Computed values

GW (G0W0@PBEsol) gives the cesium indium iodide Cs3In2I5 (#12) a calculated band gap Eg of 3.4 eV.